formula; symmetry; case; method; result
Co1 Cu1 Ge1 Si1; #6; -; MACE-MPA-0 (machine-learned potential); minimum optical phonon frequency ω_min at the Γ point (imaginary modes negative) 102.3 cm⁻¹
Al2 Ga1 N4 Sc1; #6; ε_[010] = +1.5%, uniaxial; DFT-PBEsol; "minimum optical phonon frequency ω_min at the Γ point (imaginary modes negative) 151.5 cm⁻¹; relative permittivity εr (electronic contribution, averaged over directions) 5.571; long-wavelength index of refraction (isotropic average) 2.360"
rock-salt zirconium nitride; -; ε_[110] = -2.4%, uniaxial; DFT-PBEsol; minimum optical phonon frequency ω_min at the Γ point (imaginary modes negative) 492.4 cm⁻¹
Ag6ZnIn; P4/mmm; -; PET-MAD-S 1.6 (machine-learned potential); minimum optical phonon frequency ω_min at the Γ point (imaginary modes negative) 72.89 cm⁻¹